[DFT (r2SCAN)] Hf4ZrNi5 in #123: cell volume per atom = 16 Å³ per atom
[MACE-MPA-0 (machine-learned potential)] In3GaAs3Sb in #38: lowest zone-center optical phonon frequency (negative if imaginary) = 38.40 cm^-1
[rMS-RPBEl] Ta5WMn4 in #123, under 3 GPa: DOS near E_F (about ±0.2 eV) = 0.491 states/eV per atom
[r2SCAN+rVV10] C6H4BCl3N2Se in #12, under 3 GPa (remark: doubtful): directionally averaged hole effective mass (harmonic mean) = 1.791 m_0